{"formula": "Ca3 Ge5 Si1", "sg": "R3", "xc": "DFT (PBEsol)", "remark": "doubtful: it includes the strain energy of another functional's geometry", "formation enthalpy [eV per atom]": -0.48}
{"formula": "Cu1 Ni1 Ti1 Zn1", "sg": "P4mm", "xc": "DFT (PBE)", "lattice parameter a [Å]": 3.050, "cell parameter along the c axis [Å]": 5.811, "density ρ [g/cm^3]": 7.234, "average nearest-neighbor distance [Å]": 2.541, "shortest interatomic distance d_min [Å]": 2.495}
{"formula": "I2 Pb1 (001)", "sg": "P4_2/mnm", "case": "4.7 Å thick film", "xc": "DFT (PBEsol)", "electron affinity χ [eV]": 3.59}
{"formula": "N1 Sc1", "case": "thin (001)-oriented layer, thickness of about 14 Å, with substitution of the outermost Sc by In", "xc": "DFT (PBEsol)", "remark": "doubtful: the gap is so narrow that the bands may be crossed or inverted", "calculated minimum direct energy gap [eV]": 0.177}
{"formula": "chalcopyrite LiInTe2", "sg": "I-42d", "case": "(110) surface, 4.6 Å film", "xc": "MACE-MPA-0+D3(BJ) (machine-learned potential)", "surface energy σ [J/m2]": 0.34}
{"formula": "Al1 As2 In2 Sb1", "sg": "P3m1", "case": "neutral As_Sb, 24-atom supercell, elemental reference states", "xc": "DFT-LDA", "remark": "doubtful: it includes the strain energy of another functional's geometry", "defect formation energy [eV]": -0.37}
{"formula": "O4 Si1 Ti1", "sg": "Cmmm", "case": "neutral v_Si, cell size N_atoms = 24", "xc": "DFT (PBEsol)", "remark": "doubtful: the moment doesn't fit the electron count, so bands are partly filled on this k-mesh", "net magnetic moment of the simulation cell (spin only) [μ_B]": 3.659, "largest local spin magnetic moment μ_spin [μ_B]": 0.752}
{"formula": "Al1 In1 N4 Sc2", "sg": "Pmm2", "case": "at a (001) biaxial strain of -1.6%, indices referred to the ordered structure's axes", "xc": "DFT (PBEsol)", "calculated largest energy gap near the Fermi level [eV]": 1.080, "calculated E_LUMO − E_HOMO [eV]": 1.080}
{"formula": "As2 O1 Si2 (010)", "sg": "Cmc2_1", "case": "9.5 Å thick film", "xc": "DFT (PBEsol)", "work function Φ [eV]": 4.83}
{"formula": "Cd1 Ni1 Se2", "sg": "R3m", "xc": "DFT (PBEsol)", "calculated E_g [eV]": 0.00}
{"formula": "As4 In5 Sb1", "sg": "I-4m2", "xc": "DFT (PBEsol)", "lowest q = 0 optical phonon frequency ν_opt (minus sign if imaginary) [cm^-1]": 33.22}
{"formula": "C2 Ge1 Si3 (100)", "sg": "Imm2", "case": "8.0 Å thick film", "xc": "DFT (PBEsol)", "electron affinity χ [eV]": 5.00}
{"formula": "Ge1 S1 Se1 Sn1", "sg": "Pmc2_1", "case": "isolated sheet, 1-layer", "xc": "HSE06@PBE", "remark": "doubtful", "ionisation energy [eV]": 5.21}
{"formula": "rock salt CdSe (001)", "case": "14.3 Å thick film", "xc": "PW91", "remark": "doubtful: it includes the strain energy of another functional's geometry", "surface energy σ [J/m2]": 0.23}
{"formula": "rock salt PbTe (001)", "sg": "Fm-3m", "case": "13.1 Å thick film", "xc": "DFT-LDA", "remark": "doubtful: it includes the strain energy of another functional's geometry", "surface energy σ [J/m2]": 0.26}
{"formula": "Cd3 Se3 Te1 Zn1", "sg": "R3m", "xc": "Stillinger-Weber (force field)", "atomic volume [Å³/atom]": 27.9}
{"formula": "MgZnO2", "case": "(001) film, about 9 Å thick ({100} on the underlying cubic axes), with Ca for the outermost Zn", "xc": "vdW-DF2", "calculated minimum direct energy gap [eV]": 2.060}
{"formula": "HfZr2TiO8", "sg": "I-4", "case": "neutral Zr vacancy (4-fold site), 24-atom cell", "xc": "DFT-LDA", "net magnetic moment of the simulation cell (spin only) [μ_B]": 4, "largest local spin magnetic moment μ_spin [μ_B]": 0.295}
{"formula": "In1 N3 Sc2 (001)", "sg": "Immm", "case": "19.2 Å thick film", "xc": "DFT (PBEsol)", "average nearest-neighbor distance [Å]": 2.185, "geometric slab thickness excluding atomic radii [Å]": 17.63, "shortest interatomic distance d_min [Å]": 2.118}
{"formula": "Zn3CdSSeTe2", "sg": "Pmm2", "xc": "DFT (PBE)", "mean interatomic distance between zinc and its 4 nearest neighbouring atoms [Å]": 2.573}
{"formula": "S4 V1 W1", "sg": "C2/m", "case": "isolated sheet, 3 ML", "xc": "optB88-vdW", "near-Fermi-level density of states (DOS, window half-width ≈ 0.2 eV) [states/eV per atom]": 0.504}
{"formula": "I2 Zn1", "sg": "P4_2/nmc", "case": "isolated sheet, 1-layer", "xc": "SCAN", "ionisation energy [eV]": 6.30}
{"formula": "O3 Y2", "sg": "R-3c", "xc": "PBE0@PBE", "calculated minimum direct energy gap [eV]": 7.060, "experiment": "O3 Y2 (Ia-3): band gap = 5.6 eV (approximate)"}
{"formula": "Ga2Al2SbAs3", "sg": "R3m", "case": "(11-20) surface, 10.4 Å film", "xc": "r2SCAN meta-GGA", "remark": "doubtful: it includes the strain energy of another functional's geometry", "surface energy σ [J/m2]": 0.68}